Within DFT-PBEsol, Al4 Ga2 La1(100) surface in Cmmm (8.5 Å slab) is found to have a calculated VBM–CBM gap of 0.0 eV. Within DFT-r2SCAN, Mn substituting for Ni in Ru3NiAl4 in I4/mmm (1 in 4) is found to have a substitution energy of 0.6 eV.